* SrPdGe2 in Cmcm, no. 63: r²SCAN mean atoms-in-molecules (AIM) basin volume for Sr 18.9 Å^3, mean atoms-in-molecules (AIM) basin volume for Pd 22.0 Å^3, mean atoms-in-molecules (AIM) basin volume for Ge 23.0 Å^3
* Zr6AlSe2 in Pnnm, no. 58: r²SCAN mean atoms-in-molecules (AIM) basin volume for Zr 19.2 Å^3, mean atoms-in-molecules (AIM) basin volume for Al 23.8 Å^3, mean atoms-in-molecules (AIM) basin volume for Se 24.4 Å^3
* ScHfRhPd in F-43m, no. 216: r²SCAN mean atoms-in-molecules (AIM) basin volume for Sc 10.3 Å^3, mean atoms-in-molecules (AIM) basin volume for Hf 14.1 Å^3, mean atoms-in-molecules (AIM) basin volume for Rh 23.6 Å^3, mean atoms-in-molecules (AIM) basin volume for Pd 21.9 Å^3
* Sc5Pt2Sb in I4/mcm, no. 140: r²SCAN mean atoms-in-molecules (AIM) basin volume for Sc 13.0 Å^3, mean atoms-in-molecules (AIM) basin volume for Pt 31.2 Å^3, mean atoms-in-molecules (AIM) basin volume for Sb 39.8 Å^3
* Pt5Zn in Cmmm, no. 65: r²SCAN mean atoms-in-molecules (AIM) basin volume for Pt 16.0 Å^3, mean atoms-in-molecules (AIM) basin volume for Zn 9.6 Å^3
* Ba3MgSn3 in C2/m, no. 12: r²SCAN mean atoms-in-molecules (AIM) basin volume for Ba 32.3 Å^3, mean atoms-in-molecules (AIM) basin volume for Mg 10.9 Å^3, mean atoms-in-molecules (AIM) basin volume for Sn 49.9 Å^3
* BaAgB3S6 in Cc, no. 9: r²SCAN mean atoms-in-molecules (AIM) basin volume for Ag 23.2 Å^3, mean atoms-in-molecules (AIM) basin volume for Ba 27.3 Å^3, mean atoms-in-molecules (AIM) basin volume for B 4.5 Å^3, mean atoms-in-molecules (AIM) basin volume for S 31.1 Å^3
* NbAuZn in I4mm, no. 107: r²SCAN mean atoms-in-molecules (AIM) basin volume for Nb 15.5 Å^3, mean atoms-in-molecules (AIM) basin volume for Au 19.9 Å^3, mean atoms-in-molecules (AIM) basin volume for Zn 13.4 Å^3
* La3AgGa3 in C2/m, no. 12: r²SCAN mean atoms-in-molecules (AIM) basin volume for La 25.7 Å^3, mean atoms-in-molecules (AIM) basin volume for Ag 25.0 Å^3, mean atoms-in-molecules (AIM) basin volume for Ga 27.3 Å^3
* La3RhGa3Ge2 in P-62m, no. 189: r²SCAN mean atoms-in-molecules (AIM) basin volume for La 22.5 Å^3, mean atoms-in-molecules (AIM) basin volume for Rh 22.2 Å^3, mean atoms-in-molecules (AIM) basin volume for Ga 19.6 Å^3, mean atoms-in-molecules (AIM) basin volume for Ge 27.0 Å^3
* Ti2Co3 in I4/mmm, no. 139: r²SCAN mean atoms-in-molecules (AIM) basin volume for Ti 9.7 Å^3, mean atoms-in-molecules (AIM) basin volume for Co 15.0 Å^3
* La2RuIr3Si4 in P-4m2, no. 115: r²SCAN mean atoms-in-molecules (AIM) basin volume for La 19.9 Å^3, mean atoms-in-molecules (AIM) basin volume for Ru 18.5 Å^3, mean atoms-in-molecules (AIM) basin volume for Ir 21.8 Å^3, mean atoms-in-molecules (AIM) basin volume for Si 13.3 Å^3
* Sc3Pd4P4 in Immm, no. 71: r²SCAN mean atoms-in-molecules (AIM) basin volume for Sc 10.9 Å^3, mean atoms-in-molecules (AIM) basin volume for Pd 16.9 Å^3, mean atoms-in-molecules (AIM) basin volume for P 18.2 Å^3
* Ba2Ni(BO3)2 in R-3m, no. 166: r2SCAN+U mean atoms-in-molecules (AIM) basin volume for Ba 21.4 Å^3, mean atoms-in-molecules (AIM) basin volume for Ni 9.0 Å^3, mean atoms-in-molecules (AIM) basin volume for B 1.6 Å^3, mean atoms-in-molecules (AIM) basin volume for O 13.5 Å^3
* V3O7 (trivanadium heptaoxide) in P2_1, no. 4: r2SCAN+U mean atoms-in-molecules (AIM) basin volume for V 6.5 Å^3, mean atoms-in-molecules (AIM) basin volume for O 12.0 Å^3
* Rb2Be3Se4 in Ibam, no. 72: r²SCAN mean atoms-in-molecules (AIM) basin volume for Rb 26.4 Å^3, mean atoms-in-molecules (AIM) basin volume for Be 2.4 Å^3, mean atoms-in-molecules (AIM) basin volume for Se 36.8 Å^3
* SrRuAsF in P4/nmm: r²SCAN mean atoms-in-molecules (AIM) basin volume for Sr 17.2 Å^3, mean atoms-in-molecules (AIM) basin volume for Ru 18.6 Å^3, mean atoms-in-molecules (AIM) basin volume for As 23.3 Å^3, mean atoms-in-molecules (AIM) basin volume for F 14.3 Å^3
* LaRh2IrGa4 in R-3m: r²SCAN mean atoms-in-molecules (AIM) basin volume for La 23.6 Å^3, mean atoms-in-molecules (AIM) basin volume for Rh 19.7 Å^3, mean atoms-in-molecules (AIM) basin volume for Ir 18.2 Å^3, mean atoms-in-molecules (AIM) basin volume for Ga 14.5 Å^3
* Ti3PdPt2Zn2Al in Amm2, no. 38: r²SCAN mean atoms-in-molecules (AIM) basin volume for Ti 10.3 Å^3, mean atoms-in-molecules (AIM) basin volume for Pd 21.6 Å^3, mean atoms-in-molecules (AIM) basin volume for Pt 23.5 Å^3, mean atoms-in-molecules (AIM) basin volume for Zn 13.9 Å^3, mean atoms-in-molecules (AIM) basin volume for Al 8.2 Å^3
* CaPtTeO6 in P-31c, no. 163: r²SCAN mean atoms-in-molecules (AIM) basin volume for Ca 12.3 Å^3, mean atoms-in-molecules (AIM) basin volume for Pt 12.7 Å^3, mean atoms-in-molecules (AIM) basin volume for Te 8.8 Å^3, mean atoms-in-molecules (AIM) basin volume for O 14.0 Å^3
* C28H34N8O8S2 in P-1, no. 2: r2SCAN+rVV10 mean atoms-in-molecules (AIM) basin volume for C 10.2 Å^3, mean atoms-in-molecules (AIM) basin volume for H 5.0 Å^3, mean atoms-in-molecules (AIM) basin volume for O 17.0 Å^3, mean atoms-in-molecules (AIM) basin volume for N 16.3 Å^3, mean atoms-in-molecules (AIM) basin volume for S 5.1 Å^3
* La2PI2 in P-3m1: r2SCAN+rVV10 mean atoms-in-molecules (AIM) basin volume for La 23.4 Å^3, mean atoms-in-molecules (AIM) basin volume for P 33.0 Å^3, mean atoms-in-molecules (AIM) basin volume for I 48.0 Å^3
* C3N in Cmmm: r2SCAN+rVV10 mean atoms-in-molecules (AIM) basin volume for C 9.6 Å^3, mean atoms-in-molecules (AIM) basin volume for N 18.1 Å^3
* ZrRhPdAu in Pmmm, no. 47: r²SCAN mean atoms-in-molecules (AIM) basin volume for Zr 12.3 Å^3, mean atoms-in-molecules (AIM) basin volume for Rh 17.2 Å^3, mean atoms-in-molecules (AIM) basin volume for Pd 16.6 Å^3, mean atoms-in-molecules (AIM) basin volume for Au 19.0 Å^3